Simulation summary

the gas-phase ligand exchange TiH3Cl + SiH4 → TiH4 + SiH3Cl by transition-state theory with Eckart tunneling on PBE0-D3(BJ)//ωB97X-D3(BJ) (remark: not checked against measurements) => log10 of the bimolecular rate constant in cm³/(molecule·s) at 100 °C (high-pressure limit) -27.6, log10 of the bimolecular rate constant in cm³/(molecule·s) at 200 °C (high-pressure limit) -23.7, log10 of the bimolecular rate constant in cm³/(molecule·s) at 300 °C (high-pressure limit) -21.3, log10 of the bimolecular rate constant in cm³/(molecule·s) at 400 °C (high-pressure limit) -19.6